First-principles data

r2SCAN+rVV10 run on TiN (100), bare, inhibitor layer of (dimethylamino)dimethyl(3,3,3-trifluoropropyl)silane (bound by SiMe2(C2H4CF3)(NMe2) → SiC7H15NF3* + ½ H2), 1.78 nm² supercell, coverage of 0.6 molecules/nm² (remark: this layer may not form) finished: mean d_C-Ti at the adsorbate-surface interface = 2.22 Å, mean d_N-Ti at the adsorbate-surface interface = 2.43 Å, mean Q_Bader of a molecule's largest adsorbed fragment = -0.68 e, change in the cell's dipole moment from the uninhibited surface (positive if its positive end points outward) = 0.06 e Å